Computed values

| Formula | Space group | Method | Magnetization M [Bohr magnetons per atom] |
|---|---|---|---|
| AgPb2YSe4 | Cmmm | r2SCAN+rVV10 | 0.0 |